The (110) surface of tetragonal Mg4La5Al (P4/mmm, #123) (thickness t = 5.5 Å) was studied in BLYP, where its density of states within about 0.2 eV of the Fermi level equals 1.599 states/eV per atom.
Within HSE06, the (11-20) surface of hexagonal HfCuZn (P-6m2, #187) (thickness t = 8.6 Å) is found to have a density of states within about 0.2 eV of the Fermi level of 0.748 states/eV per atom.